{"compound": "BaNa6As", "space_group": "R-3m", "method": "LAK", "density of states within about 0.2 eV of the Fermi level [states/eV per atom]": 0.430}
{"compound": "TiMoCo3Pt3", "space_group": "P-4m2", "system": "-1.5% biaxial strain in the (001) plane", "method": "GGA-PBEsol", "density of states within about 0.2 eV of the Fermi level [states/eV per atom]": 0.940, "spin polarisation near the Fermi level [%]": -40.13, "largest spin moment on one atom [μB]": 1.313, "energy relative to the unstrained cell [meV/atom]": 7.652, "mean in-plane stress, positive in tension [GPa]": -6.163}
{"compound": "Li₃Dy", "space_group": "Fm3̄m, No. 225", "system": "constrained to the Mg₃Dy lattice", "method": "rMS-RPBEl", "density of states within about 0.2 eV of the Fermi level [states/eV per atom]": 2.471, "mean Fermi velocity [10⁵ m/s]": 1.705, "spin polarisation near the Fermi level [%]": -60.70, "largest spin moment on one atom [μB]": 4.375}
{"compound": "Ti₃S₂Se₂Te₂", "space_group": "P3m1, No. 156", "method": "rev-vdW-DF2", "density of states within about 0.2 eV of the Fermi level [states/eV per atom]": 0.708}